Simulation summary

crystal, symmetry, system, theory, remark, result
single gas-phase pair of neutral He and Ba atoms, -, "lowest state found, referenced to the free atoms", scalar-relativistic PBE0, not checked against measurements, V(r = 0.35 Å) 672.0 eV; V(r = 0.4 Å) 488.2 eV; V(r = 0.45 Å) 366.6 eV; V(r = 0.5 Å) 281.6 eV; V(r = 0.6 Å) 172.2 eV; V(r = 0.7 Å) 108.2 eV
a-In-Zn-O (In:Zn = 1:3) containing an F_i defect, -, "site occupied as fluoride at defect charge -1, Zn cations 2.03, 2.09 and 2.26 Å from F, electron chemical potential at the CBM, ½F2 reference state", HSE06 hybrid DFT, a learned potential made the glass; not checked against measurements; one site in one model, "defect formation energy, q = -1 -3.01 eV"
gas-phase reaction TiF4(CO) → TiF4 + CO, -, -, ωB97M-V//PBE0-D3(BJ), not checked against measurements, ΔH_diss(298 K) of the bond 11.0 kJ mol⁻¹; Gibbs free energy of reaction at 298 K and 1 bar -24 kJ mol⁻¹; Gibbs free energy of reaction at 500 K and 1 bar -49 kJ mol⁻¹; Gibbs free energy of reaction at 700 K and 1 bar -75 kJ mol⁻¹
Si3Ge (P-4m2) with P on 12.5% of the Ge sites (1.5×10²¹ cm⁻³), -, "ordered alloy, periodic array of neutral dopants, at the undoped r2SCAN lattice", r2SCAN meta-GGA, not checked against measurements, Δ(EF − E_CBM) on switching on spin-orbit coupling for the pristine host in the rigid-band approximation (RBA) at the same n-type carrier density 0.000 eV
RuAl, Pm-3m, "in shear on (110) along [1-11], other stresses relaxed", r2SCAN meta-GGA, -, interatomic distance of the Ru-Ru neighbours stretched most by the load at 0% strain in shear 2.981 Å; interatomic distance of the Ru-Ru neighbours stretched most by the load at 1.4% strain in shear 3.000 Å; interatomic distance of the Ru-Ru neighbours stretched most by the load at 3.5% strain in shear 3.030 Å; interatomic distance of the Ru-Ru neighbours stretched most by the load at 7% strain in shear 3.083 Å; interatomic distance of the Ru-Ru neighbours stretched most by the load at 10.5% strain in shear 3.138 Å; interatomic distance of the Ru-Ru neighbours stretched most by the load at 14% strain in shear 3.196 Å
bixbyite In2O3, -, "Cu dopant on an In site (Cu_{In}), on In bonded to 6 O at 2.18 Å on average, magnetization 2 μB per cell at charge 0 and 1 μB per cell at charge -1, not the lowest-energy form at charge -1", HISS, such values missed their lab check, emission FWHM at 0 K for electron capture in charge state 0 0.49 eV
ZnO, -, "Cu dopant on a Zn site (Cu_{Zn}), charge 0, spin 1/2, about Cs symmetry, nucleus: Zn with 4 O at 1.96 to 1.99 Å, 3.17 Å from the atom with the most spin", DD-PBE0 on HSE06 geometries, its structure isn't quite that of the measured centre, ⁶⁷Zn electric quadrupole coupling e²qQ/h -3.88 MHz; net unpaired spin inside the atomic Voronoi polyhedron 0.002 electrons
V_O near the a-HfO2/a-InGa3Zn2O8 interface, -, "0.7 Å into the amorphous InGa3Zn2O8 from interface 2, total charge +1, reaction: H in the O vacancy → the vacancy + H on a nearby anion", HISS, one path at one site in one model; may include a change elsewhere in the stack; the products have a lower arrangement; not checked against measurements, reverse barrier 0.28 eV; ΔE = E_final − E_initial 1.03 eV
gaseous Zn(NiPr2)⁺, -, "triplet, cation of: (diisopropylamido)zinc", B2GP-PLYP-D3(BJ)//ωB97X-D3(BJ), "the singlet is spin-contaminated, so the true gap may differ much; a ground state's spin is unsure; the ion is at best metastable", E(singlet) − E(triplet) 0.20 eV
5-layer stack of InSe in AbbA BccB AbbA BccB AbbA stacking, -, "sites labeled bottom to top, uppercase for anions and lowercase for cations", r2SCAN+rVV10, -, Δz between the facing atomic planes of layers 1 and 2 (bottom layer = 1) 3.123 Å; Δz between the facing atomic planes of layers 2 and 3 (bottom layer = 1) 3.116 Å; Δz between the facing atomic planes of layers 3 and 4 (bottom layer = 1) 3.116 Å; Δz between the facing atomic planes of layers 4 and 5 (bottom layer = 1) 3.123 Å
bare TiN(100) slab, -, "reaction Ru(tmm)(CO)3 → Ru(tmm)(CO)2* + CO* (Ru(tmm)(CO)3 = tricarbonyl(trimethylenemethane)ruthenium) at a full inhibitor layer of hexafluoroacetylacetone (enol) (bound by Hhfac → C5HO2F6* + ½ H2; 2.8 per nm²), 1.78 nm² surface unit cell", optB88-vdW//r2SCAN+rVV10, "not checked against measurements; from a constrained structure, not a true saddle; its electronic state is in doubt", "transition-state energy relative to the separated reactants 3.33 eV; activation barrier from the adsorbed state 3.89 eV; inhibitor-induced shift in transition-state energy (inhibited minus uninhibited surface, each at its best site) 3.90 eV"
pristine (-111) facet of m-HfO2, -, "one impact of a neutral 50 eV Ar atom, incident along the normal, on a line that passes 0.83 Å from O 1.0 Å below the top and 1.46 Å from Hf 1.5 Å below the top, slab at 0 K", r2SCAN molecular dynamics, "one trajectory, not a mean", "maximum Ar penetration depth (measured from the highest target atom, negative above it) 2.84 Å; minimum projectile–Hf separation during the impact 1.64 Å; minimum projectile–O separation during the impact 1.52 Å; largest recoil energy imparted to any one oxygen atom of the target 13.49 eV; largest recoil energy imparted to any one hafnium atom of the target 6.91 eV"